According to DFT (r2SCAN), an O atom (bonded to 3 In and 1 Ga; 3.55 Å from the defect) at an O vacancy (charge +2; the missing O was bonded to 2 In and 1 Zn; nearest metals Zn at 2.0 Å, In at 2.4 Å, In at 2.6 Å, In at 3.1 Å and Zn at 3.1 Å) in amorphous oxide with a metal composition of In:Ga:Zn = 4:2:3 (remark: not checked against measurements; a learned potential made the glass; without the cell's charged background, about 0.2 eV higher per unit of positive charge; with the core hole its sign may differ) has an initial-state O 1s binding energy relative to the average for oxygen in the defect-free film of -0.02 eV and an initial-state O 1s core-level binding energy shift relative to the same atom in the defect-free structure of 0.04 eV.

According to r2SCAN with semicore states, an O atom (bonded to 2 In and 1 Ga at 1.80 to 2.13 Å) in amorphous-phase InGaZnO₄ (pristine structure from quench run 5) (remark: such values missed their lab check; a learned potential made the glass; the sign means little, as η is near 1) has a ¹⁷O NMR quadrupolar coupling parameter C_Q of 4.46 MHz.

According to DFT (PBEsol), Ti on Al's site in wurtzite AlN (P63mc) (charge +1) has a Ti–N distance to the 3 nearest N neighbors of 1.91 Å, a Ti–N stretching force constant for the 3 nearest N neighbors of 13.2 eV/Å², an interatomic distance r(Ti–N) to the 4th closest N atom of 1.93 Å and a Ti–N stretching force constant for the 4th nearest N atom of 11.4 eV/Å².

At the DFT (LDA) level, wurtzite AlN with Sc on 41.7% of the cation sites, with the dopants filling whole columns along c (stress-free, Al28Sc20N48 cell, single domain) shows a second-order elastic constant C11 of 301 GPa, a second-order elastic constant C12 of 168 GPa, a second-order elastic constant C13 of 144 GPa, a second-order elastic constant C33 of 151 GPa and a second-order elastic constant C44 of 108 GPa.